When a S-on-Br substitution in WOBr₂I₂ (space group C2/m) (16.7% S substitution) is calculated with rVV10, the density of states within about 0.4 eV of the Fermi energy is 0.490 states/eV per atom.

When a Rh₂Pd₃(0001) slab (space group R3̄m) (film 11.1 angstroms in thickness) is calculated with HSE06, the density of states within about 0.2 eV of the Fermi energy is 1.294 states/eV per atom.

We ran rMS-RPBEl on a TaIrRh(101̄0) slab (space group P6₃/mmc) (film 7.6 angstroms in thickness) (remark: doubtful: it includes the strain energy of another functional's geometry) and found that its γ_surf is 2.5 J/m².

We ran TPSS on a neutral vacant Pb site (next to 1 S and 5 Se) in Pb₈SSe₆Te (space group Cmmm) (relative to the pure elements, supercell of 32 atoms) (remark: doubtful: it includes the strain energy of another functional's geometry) and found that its formation enthalpy is 2.4 eV.

We ran r²SCAN+SOC on a neutral Cu interstitial in FrAgF₅ (space group C2/m) (relative to the pure elements, supercell of 28 atoms) (remark: doubtful: it includes the strain energy of another functional's geometry) and found that its formation enthalpy is -2.0 eV.

We ran r²SCAN on Sr₂IrN₂ (space group I4/mmm) and found that its formation energy from the elements is -0.7 eV atom⁻¹.

When TaCrAlC (space group P6̄m2) is calculated with r²SCAN, the formation energy from the elements is -0.4 eV atom⁻¹.

We ran HSE12 on the (100) surface of Mg2LaZn2 (space group I4/mmm) (4.3 Å film) and found that its calculated band gap Eg is 0.0 eV.